Computed values

crystal, system, functional, remark, result
amorphous HfO2 with 6.7 OH per 100 Å² of surface, "reaction [C6H13S]* + HfCl4 → Cl* + [C6H13S]HfCl3 at a full inhibitor layer of hexanethiol (bound by HexSH + OH* → C6H13S* + H2O; 4.2 per nm²), less one molecule per cell,, 1.19 nm² supercell, gas pressure 10 Pa", transition-state theory on ωB97M-V//r2SCAN+rVV10, "not checked against measurements; a lower path may exist; from a constrained structure, not a true saddle; in the adsorbed product the ligand only bridges to the surface; one patch of a glass that a learned potential made; the products lie above the transition state; the separated products may be too high; the top may be a constrained point on the way into the layer; with estimated vibrations", "log10 of the net rate per site in s⁻¹, ignoring competing reactions (150 °C) -9.4; log10 of the net rate per site in s⁻¹, ignoring competing reactions (250 °C) -4.0; log10 of the net rate per site in s⁻¹, ignoring competing reactions (350 °C) -0.2"
amorphous SiO2 with 4.1 OH per nm², "reaction OH* + EtOH → OEt* + H2O (EtOH = ethanol), 1.45 nm² cell, gas at 10 Pa", transition-state theory on optB88-vdW//r2SCAN+rVV10, r2SCAN+rVV10 missed its lab check on sticking probabilities; a higher saddle may lie on the way; one patch of a glass that a learned potential made; the saddle covers only part of the step; the slab has a lower form, "log10 of the net rate per site in s⁻¹, ignoring competing reactions (150 °C) -4.2; log10 of the net rate per site in s⁻¹, ignoring competing reactions (250 °C) -3.5; log10 of the net rate per site in s⁻¹, ignoring competing reactions (350 °C) -3.1; log10 of the net rate per site in s⁻¹, ignoring competing reactions (450 °C) -2.9"
clean Mo(110), "reaction [C4H10N]* + MoCl5 → Cl* + [C4H10N]MoCl4* at a full inhibitor layer of butylamine (bound by BuNH2 → C4H10N* + ½ H2; 5.9 per nm²), less one molecule per cell,, 1.54 nm² supercell, gas pressure 10 Pa", transition-state theory on rev-vdW-DF2//r2SCAN+rVV10, "not checked against measurements; from a constrained structure, not a true saddle; its electronic state is in doubt; the adsorbed precursor is ionized, so this holds only at about one per cell; the top may be a constrained point on the way into the layer; with estimated vibrations", "log10 of the net rate per site in s⁻¹, ignoring competing reactions (250 °C) 4.1; log10 of the net rate per site in s⁻¹, ignoring competing reactions (400 °C) 4.0; log10 of the net rate per site in s⁻¹, ignoring competing reactions (550 °C) 3.7"
amorphous Al2O3 with 7.2 OH per 100 Å² of surface, "reaction Mo(CO)6 → Mo(CO)5* + CO at a full inhibitor layer of (dimethylamino)dimethyl(octyl)silane (bound by SiMe2(nOct)(NMe2) + H* → SiC10H23* + C2H7N; 2.7 per nm²), 1.11 nm² supercell, gas pressure 10 Pa", transition-state theory on r2SCAN+rVV10, "not checked against measurements; from a constrained structure, not a true saddle; one patch of a glass that a learned potential made; the final products' energy is unknown; the slab has a lower form; with estimated vibrations", "log10 of the net rate per site in s⁻¹, ignoring competing reactions (150 °C) -68.8; log10 of the net rate per site in s⁻¹, ignoring competing reactions (250 °C) -55.7; log10 of the net rate per site in s⁻¹, ignoring competing reactions (350 °C) -46.8"
amorphous Ta2O5 with 4.7 OH per 100 Å² of surface, "reaction O-[C5H13O2Si]* + HfCl4 → O-HfCl3* + [C5H13O2Si]Cl at a full inhibitor layer of trimethoxy(propyl)silane (bound by Si(nPr)(OMe)3 + H* → SiC5H13O2* + CH4O; 1.6 per nm²), 1.27 nm² supercell, gas pressure 10 Pa", transition-state theory on rev-vdW-DF2//r2SCAN+rVV10, not checked against measurements; one patch of a glass that a learned potential made; the slab has a lower form; with estimated vibrations, "log10 of the net rate per site in s⁻¹, ignoring competing reactions (150 °C) -10.4; log10 of the net rate per site in s⁻¹, ignoring competing reactions (250 °C) -6.8; log10 of the net rate per site in s⁻¹, ignoring competing reactions (350 °C) -5.6"
clean Ru(0001), "reaction OctSH → C8H17S* + H* (by S-H scission; OctSH = 1-octanethiol), 1.57 nm² supercell, gas pressure 10 Pa", transition-state theory on r2SCAN+rVV10, this method missed its lab check on sticking probabilities; an upper limit; crowded by its periodic images; no saddle was found, "log10 of the net rate per site in s⁻¹, ignoring competing reactions (150 °C) 4.3; log10 of the net rate per site in s⁻¹, ignoring competing reactions (250 °C) 4.3; log10 of the net rate per site in s⁻¹, ignoring competing reactions (350 °C) 4.2; log10 of the net rate per site in s⁻¹, ignoring competing reactions (450 °C) 4.2"
bare W(110), "reaction MoF6 → MoF5* + F* at a full inhibitor layer of 3-hexyne (bound by hexyne → C6H9* + ½ H2; 3.4 per nm²), less one molecule per cell,, 1.48 nm² cell, gas at 10 Pa", transition-state theory on rev-vdW-DF2//r2SCAN+rVV10, not checked against measurements; an unconfirmed saddle; with estimated vibrations, "log10 of the net rate per site in s⁻¹, ignoring competing reactions (250 °C) 4.2; log10 of the net rate per site in s⁻¹, ignoring competing reactions (400 °C) 4.1; log10 of the net rate per site in s⁻¹, ignoring competing reactions (550 °C) 4.1"
clean Cu(111), "reaction SiPh(OMe)3 → C9H13O3Si* + H* (by C-H scission; SiPh(OMe)3 = trimethoxy(phenyl)silane), 1.48 nm² supercell, gas pressure 10 Pa", transition-state theory on r2SCAN+rVV10, this method missed its lab check on sticking probabilities; assumes that the H is carried off, "log10 of the net rate per site in s⁻¹, ignoring competing reactions (150 °C) -4.2; log10 of the net rate per site in s⁻¹, ignoring competing reactions (250 °C) -1.7; log10 of the net rate per site in s⁻¹, ignoring competing reactions (350 °C) -1.7; log10 of the net rate per site in s⁻¹, ignoring competing reactions (450 °C) -1.8"
pristine (110) surface of NiAl, "reaction [C6H6N]* + Hf(NMe2)4 → NMe2* + [C6H6N]Hf(NMe2)3 (Hf(NMe2)4 = tetrakis(dimethylamido)hafnium) at a full inhibitor layer of aniline (bound by aniline → C6H6N* + ½ H2; 4.3 per nm²), 0.92 nm² supercell, gas pressure 10 Pa", transition-state theory on optB88-vdW//r2SCAN+rVV10, "not checked against measurements; an inhibitor lifts off the surface, over an unknown barrier; from a constrained structure, not a true saddle; its electronic state is in doubt; the final products' energy is unknown; with estimated vibrations", "log10 of the net rate per site in s⁻¹, ignoring competing reactions (150 °C) -50.6; log10 of the net rate per site in s⁻¹, ignoring competing reactions (250 °C) -42.2; log10 of the net rate per site in s⁻¹, ignoring competing reactions (350 °C) -36.5"
Cu2O(100) with 5.6 bridging OH/nm² (model of native copper oxide), "reaction O-H* + MoOF4 → O-MoF4(OH)*, 1.43 nm² supercell, gas pressure 10 Pa", transition-state theory on r2SCAN+rVV10, "this method missed its lab check on sticking probabilities; an electron probably moves on adsorption; the product can fall back, so it assumes a further step that takes 1 s; with estimated vibrations", "log10 of the net rate per site in s⁻¹, ignoring competing reactions (150 °C) -4.1; log10 of the net rate per site in s⁻¹, ignoring competing reactions (250 °C) -3.3; log10 of the net rate per site in s⁻¹, ignoring competing reactions (350 °C) -2.9; log10 of the net rate per site in s⁻¹, ignoring competing reactions (450 °C) -3.7"
amorphous Si3N4 with 4.3×10¹⁴ cm⁻² NH2 and 4.3×10¹⁴ cm⁻² NH, "reaction NH2* + pyrrole → NC4H4* + NH3, 1.16 nm² supercell, gas pressure 10 Pa", transition-state theory on r2SCAN+rVV10, this method missed its lab check on sticking probabilities; its edge-sharing tetrahedra may be unusually reactive; one patch of a glass that a learned potential made; the slab has a lower form; with estimated vibrations, "log10 of the net rate per site in s⁻¹, ignoring competing reactions (150 °C) -11.5; log10 of the net rate per site in s⁻¹, ignoring competing reactions (250 °C) -9.4; log10 of the net rate per site in s⁻¹, ignoring competing reactions (350 °C) -7.9; log10 of the net rate per site in s⁻¹, ignoring competing reactions (450 °C) -6.9"
TiN(111) + 1 ML O (next-layer N sites) + 1/3 ML H (on O), "reaction O-H* + MoO2Cl2 → O-MoO2Cl* + HCl at a full inhibitor layer of trimethoxy(propyl)silane (bound by Si(nPr)(OMe)3 + H* → SiC5H13O2* + CH4O; 1.8 per nm²), 1.62 nm² supercell, gas pressure 10 Pa", transition-state theory on rev-vdW-DF2//r2SCAN+rVV10, "not checked against measurements; from a constrained structure, not a true saddle; other bonds change too; the adsorbed precursor is ionized, so this holds only at about one per cell; the products lie above the transition state; with estimated vibrations", "log10 of the net rate per site in s⁻¹, ignoring competing reactions (250 °C) -0.3; log10 of the net rate per site in s⁻¹, ignoring competing reactions (400 °C) -0.4; log10 of the net rate per site in s⁻¹, ignoring competing reactions (550 °C) -0.4"
"Si0.5Ge0.5(100)-(2×1), with one Cl on each dimer atom", "reaction Cl* + SiH4 → H* + SiH3Cl, 1.22 nm² cell, gas at 10 Pa", transition-state theory on optB88-vdW//r2SCAN+rVV10, r2SCAN+rVV10 missed its lab check on sticking probabilities; one random arrangement of the alloy, "log10 of the net rate per site in s⁻¹, ignoring competing reactions (150 °C) -11.3; log10 of the net rate per site in s⁻¹, ignoring competing reactions (250 °C) -8.8; log10 of the net rate per site in s⁻¹, ignoring competing reactions (350 °C) -7.0; log10 of the net rate per site in s⁻¹, ignoring competing reactions (450 °C) -5.7"
dimerized Si(100)-(2×1) surface saturated with one H atom per dimer atom, "reaction Si-H* + butanal → Si-(butanal·H)*, 1.18 nm² supercell, gas pressure 10 Pa", transition-state theory on ωB97M-V//r2SCAN+rVV10, r2SCAN+rVV10 missed its lab check on sticking probabilities, "log10 of the net rate per site in s⁻¹, ignoring competing reactions (150 °C) -11.7; log10 of the net rate per site in s⁻¹, ignoring competing reactions (250 °C) -9.6; log10 of the net rate per site in s⁻¹, ignoring competing reactions (350 °C) -8.1; log10 of the net rate per site in s⁻¹, ignoring competing reactions (450 °C) -7.0"
"monoclinic ZrO2(-111), hydroxylated (4.5 bridging OH per nm²)", "reaction O-H* + HfCl4 → O-HfCl3* + HCl, 1.33 nm² supercell, gas pressure 10 Pa", transition-state theory on r2SCAN+rVV10, this method missed its lab check on sticking probabilities; a higher saddle may lie on the way; an unconfirmed saddle; includes a rearrangement of the surface; the saddle covers only part of the step; the saddle may be that of another motion; with estimated vibrations, "log10 of the net rate per site in s⁻¹, ignoring competing reactions (150 °C) -1.7; log10 of the net rate per site in s⁻¹, ignoring competing reactions (250 °C) 1.6; log10 of the net rate per site in s⁻¹, ignoring competing reactions (350 °C) 3.6; log10 of the net rate per site in s⁻¹, ignoring competing reactions (450 °C) 4.0"